Calculated properties

Crystal, Symmetry, System, Theory, Result
Pu2Cs3Cl8, P-1, -, r2SCAN+rVV10, electron effective mass 12.00 m_e
Ga3Fe3Mn2, Pmmm, -, r2SCAN, bandwidth of hyperbolic dispersion 0.00 eV; ⟨ε2^inter⟩ (800–2500 nm) 36
PbPtNpO6, P-31c, -, r2SCAN, magnetic moment 0.00 μB per atom
PdEuSb, Pnma, -, r2SCAN, distance between the nearest palladium and antimony atoms 2.73 Å; distance between the nearest europium and palladium atoms 3.22 Å
YZn6Ga6, Immm, -, r2SCAN, number of 4d electrons per yttrium atom in filled states 2.5; centroid of the occupied Y 4d PDOS (EF = 0) -2.86 eV; number of 3d electrons per zinc atom in filled states 9.9; centroid of the occupied Zn 3d PDOS (EF = 0) -8.21 eV; number of 4s electrons per gallium atom in filled states 1.4; centroid of the occupied Ga 4s PDOS (EF = 0) -6.46 eV
Ir2RhW, Ama2, 193Ir Mössbauer spectrum, r2SCAN, mean isomer shift δ with respect to metallic iridium 0.60 mm/s
In2NaCsI4, P2/m, -, r2SCAN+rVV10, formation energy per atom -0.98 eV per atom
NiCuLiF6, P4_2nm, -, r2SCAN+U, atomic volume 10.4 Å³/atom
Ag2SbTe2Se, Cmc2_1, -, r2SCAN+rVV10, stiffness matrix element C11 25.2 GPa; stiffness matrix element C12 19.6 GPa; stiffness matrix element C13 11.8 GPa; stiffness matrix element C22 30.4 GPa; stiffness matrix element C23 14.3 GPa; stiffness matrix element C33 33.7 GPa
HfNbP, Pnma, -, r2SCAN, "unscreened Drude plasma energy 3.44 eV; minimum principal-axis bare plasma energy ħω_p,min 3.03 eV; first (lowest) plasmon energy 20.94 eV; solar absorptance of an opaque sample 44 %; light transmittance τv of a 10 nm layer 19 %; bandwidth of hyperbolic dispersion 0.00 eV"
Pd3Zr3Sb4, I-43d, -, r2SCAN, modulus of rigidity 48.8 GPa; elastic modulus (E) 129 GPa; lateral contraction ratio ν 0.32; calculated density 8.58 g/cm³; bulk modulus (K) 123 GPa; universal anisotropy index (5G_V/GR + KV/KR − 6) 0.01
InZn3Ba2Ge4, P-4m2, -, r2SCAN, distance between the nearest zinc and germanium atoms 2.58 Å; distance between the nearest indium and germanium atoms 2.76 Å; distance between the nearest barium and germanium atoms 3.46 Å
NiScSi3, Cmmm, -, r2SCAN, Sc 3d partial density of states at the Fermi level per eV per Sc atom 0.51; Ni 3d partial density of states at the Fermi level per eV per Ni atom 0.19; Si 3p partial density of states at the Fermi level per eV per Si atom 0.13
Al5Ti2Sc, I4/mmm, -, r2SCAN, bandwidth of hyperbolic dispersion 0.00 eV; ⟨ε2^inter⟩ (800–2500 nm) 38
C10H8BrNO2, P-1, -, r2SCAN+rVV10, stiffness matrix element C44 4.1 GPa; stiffness matrix element C55 10.7 GPa; stiffness matrix element C66 5.4 GPa; stiffness matrix element C14 -0.3 GPa; stiffness matrix element C15 -1.0 GPa; stiffness matrix element C16 -0.1 GPa
AuCsSe3, C2/c, -, HSE06, theoretical band-gap energy 1.74 eV
Cu4MgSb, F-43m, -, r2SCAN, formation energy per atom -0.05 eV per atom
CoSr2SbO6, C2/m, -, r2SCAN+U, abs(m_spin) on Co (SOC) 2.98 Bohr magnetons
C7H5NO4, P-1, -, r2SCAN+rVV10, average volume of carbon atoms by Bader partitioning 9.7 Å³; average volume of hydrogen atoms by Bader partitioning 4.8 Å³; average volume of oxygen atoms by Bader partitioning 15.4 Å³; average volume of nitrogen atoms by Bader partitioning 6.4 Å³
Bi3PbMg5Li3, R3m, -, r2SCAN+rVV10, average volume of lithium atoms by Bader partitioning 4.2 Å³; average volume of magnesium atoms by Bader partitioning 8.5 Å³; average volume of lead atoms by Bader partitioning 62.9 Å³; average volume of bismuth atoms by Bader partitioning 64.1 Å³
GaPbAg2F8, P2/m, -, r2SCAN shifted to the HSE06 gap, RI at 589 nm (along b) 1.05; n(589 nm) at 18° from the a axis 1.66; refractive index n for 589 nm light polarised at 24° to the c axis 1.80
C15 W2Hf, -, -, r2SCAN, compression modulus 232 GPa
AuIrSr2N, P4/mmm, -, r2SCAN, average Sr Bader charge 1.41 e; average Ir Bader charge -0.33 e; average Au Bader charge -1.16 e; average N Bader charge -1.34 e
TlN2O6, P1, -, r2SCAN, electron effective mass for density of states calculations 2.7 m_e; conduction-band effective DOS at 300 K 1.1e+20 cm^-3; CB1–CB2 separation 1.24 eV; hole eff. mass 8.3 m_e; valence-band density-of-states effective mass 8.6 m_e; Nv at 300 K 6.3e+20 cm^-3